Computed values

When SrMg2Ag2Ga2 [R-3m] is calculated with DFT-r2SCAN, the second-order elastic constant C11 is 105 GPa, the second-order elastic constant C12 is 42.3 GPa, the second-order elastic constant C13 is 22.3 GPa, the second-order elastic constant C33 is 53.8 GPa, the second-order elastic constant C44 is 19.2 GPa and the second-order elastic constant C14 is 11.0 GPa.